At the DFT (PBE) level, Zr2Ru2AsP [P-6] shows a density of states within about 0.4 eV of the Fermi level of 0.497 states/eV per atom.
At the DFT-LDA level, PdSe2 [Pbca, #61] shows a density of states within about 0.4 eV of the Fermi level of 0.574 states/eV per atom.